First-principles data

Task: estimate the DFT-r2SCAN result for FeNb$_{11}$O$_{12}$ (space group I4/mmm, #139).
Answer: elastic shear modulus 142 GPa and elastic modulus (E) 358 GPa

Q: What does DFT-HSE06 give for Ca2NF (space group R-3m)?
A: The calculated E$_{gap}$ is 3.10 eV.

Task: estimate the DFT-r2SCAN result for the (110) facet of MnO$_2$Zn (space group I$\bar{4}$2d, #122).
Answer: surface formation energy 1.12 J m-2

Q: What does DFT-r2SCAN give for FeMnN (space group Pmn2$_1$, #31)?
A: The magnetic moment is 0.00 Bohr magnetons per atom.

Q: What does UppASD on a fit to orders in HSE06 give for BaFe$_2$O$_5$Tm (space group Pmma, #51) (couplings: orders-hse06, transition: Néel, kelvin: 300)?
A: The frequency at the top of the magnon spectrum at 300 K is 15.9 THz, the spectral width of the highest-frequency magnon peak at 300 K is 1.4 THz and the T_N used for spin dynamics is 581 K.

Q: What does DFT-r2SCAN give for the (110) surface of Mn3Sn (space group Pm-3m)?
A: The vacuum work function is 3.87 eV.

Task: estimate the DFT-r2SCAN result for Hf$_3$Si$_5$ (space group Fdd2, #43).
Answer: crystal density 8.61 g/cc, ΔE vs. competing phases 178 meV/atom, atomisation energy per atom 5.77 eV/atom and D(E$_F$) 0.49 per eV per atom

Task: estimate the DFT-HSE06 result for Cs$_3$Ge$_4$Li (space group Pnma, #62).
Answer: calculated minimum direct band gap 1.61 eV and calculated E$_g$^SOC 1.61 eV